First-principles data

| formula | space group | method | remark | share of the Fermi surface area (open sheets) [%] |
|---|---|---|---|---|
| CoPtO2 (cobalt platinum oxide) | #166 | r²SCAN | not checked against measurements | 100 |